According to r²SCAN+rVV10//rev-vdW-DF2, the reaction CCCCHO* → CCCCO* + H* on Mo(110) (remark: not checked against measurements) has a reaction energy (each species adsorbed separately) of 0.36 eV.
At the ωB97M-V//r²SCAN+rVV10 with a CCSD(T) cluster correction level, the etch step (*N)SiF3 + H2O(g) + H2O(g) → *NH + H2O(g) + SiF3(OH)(g) (H2O breaking the last Si-N back bond, with a second H2O as the proton's relay; once the site has reacted with 2 HF; the site also has a dative bond) on (0001) surface of β-Si₃N₄ with 6.0 NH₂ nm⁻² and 6.0 NH nm⁻² (surface area of 1.50 nm² per cell) (remark: not checked against measurements; other bonds change too; the reference surface relaxed to a lower form) shows a reaction energy (from the separated reactants to the separated products) of -0.27 eV.
According to HSE06-D3(BJ)//r²SCAN+rVV10, the etch step *GaF + HF(g) → *GaF-F + H (on 1 N) (HF splitting its H-F bond; once the site has reacted with 1 HF) on bare GaN(10-10) (0.99 nm² cell) (remark: not checked against measurements; other bonds change too) has a reaction energy (from the separated reactants to the product) of -2.19 eV.
According to optB88-vdW//rev-vdW-DF2, the elementary step *Al(CH₃)₃ + *RuCl₂(CO)₃ → *Al(CH₃)₃Cl + *RuCl(CO)₃ on the Ru(0001) surface (remark: this method puts whole depositions too far uphill; a bond is so stretched that an adsorbate may be little more than its pieces) has a reaction energy (each species adsorbed separately) of -1.05 eV.
According to HSE06-D3(BJ)//r²SCAN+rVV10, the reaction O-InMe2* + O3 → O-InMe(OOOMe)* (oxidant's insertion; following O-H* + InMe3 → O-InMe2* + CH4; the grafted In is bonded to one O and one OH of the surface) on OH-terminated α-cristobalite SiO₂(101), 4.9 single SiOH/nm² (A = 1.63 nm² per surface cell) (remark: not checked against measurements) has a reaction energy (from the separated reactants to the product) of -2.64 eV and a reaction energy (from the separated reactants to the product, at the best site found) of -2.93 eV.
At the r²SCAN+rVV10//rev-vdW-DF2 level, the surface reaction SiF₂_ads → SiF_ads + F_ads on NiSi(111), Ni/Si termination (remark: not checked against measurements) shows a reaction energy (each species adsorbed separately) of -0.83 eV.
At the RPBE//rev-vdW-DF2 level, the reaction C2* → 2 C* on Si-terminated HfSi(210) (axes b < c < a) (remark: not checked against measurements; the surface itself rearranges) shows a reaction energy (each species adsorbed separately) of 1.58 eV.
According to r²SCAN+rVV10//rev-vdW-DF2, the reaction Co(tmeda)Cl2* + H* → Co(tmeda)Cl* + HCl* on Co/Si-terminated CoSi(100) (tmeda: tetramethylethylenediamine) (remark: this method puts whole depositions too far uphill; the energy of spin polarization is rev-vdW-DF2's; the slab's lower magnetic state isn't used) has a reaction energy (each species adsorbed separately) of 1.24 eV.
At the optB88-vdW//rev-vdW-DF2 level, the reaction CH3C(O)O* → CH2C(O)O* + H* on Rh(111) (remark: not checked against measurements) shows a reaction energy (each species adsorbed separately) of 0.48 eV.
According to ωB97M-V//r²SCAN+rVV10, the reaction O-H* + Ru(EtCp)2 → O-Ru(EtCp)* + EtCpH (Ru(EtCp)2 = bis(ethylcyclopentadienyl)ruthenium) at a full inhibitor layer of trimethoxy(propyl)silane (bound by Si(nPr)(OMe)3 + H* → SiC5H13O2* + CH4O; 2.5 per nm²), less one molecule per cell, on amorphous HfO₂ with 6.7 OH/nm² (A = 1.19 nm² per cell) (remark: not checked against measurements; a surface atom is drawn up, over an unknown barrier; one patch of a glass that a learned potential made; the separated products may be too high) has a reaction energy (from the separated reactants to the separated products) of 3.29 eV.
At the r²SCAN+rVV10//rev-vdW-DF2 level, CNH(a) → NH(a) + C(a), CoSi₂(110), Co/Si termination (remark: not checked against measurements) shows a reaction energy (each species adsorbed separately) of -0.74 eV.
According to RPBE//rev-vdW-DF2, the surface reaction CH₃C(CH₃)O_ads → CH₃CCH₃_ads + O_ads on TiN(100), N/Ti termination (remark: not checked against measurements) has a reaction energy (each species adsorbed separately) of 0.46 eV.
According to rev-vdW-DF2//r²SCAN+rVV10, the reaction MeSH → CH3S* + H* (by C-H scission; MeSH = methanethiol) on clean (110) surface of tungsten (A = 1.13 nm² per cell) (remark: not checked against measurements) has a reaction energy (from the separated reactants to the adsorbed products) of -1.99 eV.
At the RPBE//rev-vdW-DF2 level, *CH₃Cl → *CH₃ + *Cl on Al₃Ti(110) (Al-terminated) (remark: not checked against measurements) shows a reaction energy (each species adsorbed separately) of -1.35 eV.
According to RPBE//rev-vdW-DF2, loss of one H atom from adsorbed SiHF₂ to the surface, forming SiF₂* and H*, on Si-terminated TiSi₂ (C54) (111) (remark: not checked against measurements) has a reaction energy (each species adsorbed separately) of -0.05 eV.
According to rev-vdW-DF2, the reaction CH3C(CH)NC(CH3)(O)NC(CH2)CH2* → CH3C(CH)NC(CH3)O* + CH2C(CH2)N* on Cu(111) (remark: not checked against measurements) has a reaction energy (each species adsorbed separately) of -0.34 eV.
At the optB88-vdW//rev-vdW-DF2 level, splitting of chemisorbed SiH₃Br into adsorbed SiH₃ and a bromine adatom on Si-terminated MoSi₂(112) with the tetragonal structure (remark: not checked against measurements) shows a reaction energy (each species adsorbed separately) of -1.22 eV.
According to rev-vdW-DF2//r²SCAN+rVV10, the reaction Me* → CH2* + H* (ligand's decomposition on a metal; following CH4 → Me* + H) on bare Ir(111) (1.02 nm² cell) (remark: not checked against measurements) has a reaction energy of 0.05 eV.
According to RPBE//rev-vdW-DF2, Al(C₂H₅)Cl(a) → AlCl(a) + C₂H₅(a), θ-CuAl₂(001), Al termination (remark: this method puts whole depositions too far uphill) has a reaction energy (each species adsorbed separately) of 0.36 eV.
According to optB88-vdW//r²SCAN+rVV10, the reaction Mo(CO)6 → Mo(CO)5* + CO on Si(100)-(2×1) with Cl-Si-Si-Cl surface dimers (one Cl per dimer atom) (A = 1.18 nm² per cell) (remark: not checked against measurements) has a reaction energy (from the separated reactants to the adsorbed products) of 0.63 eV, a reaction energy (from the separated reactants to the separated products) of 0.83 eV and a desorption energy of the gaseous product of 0.19 eV.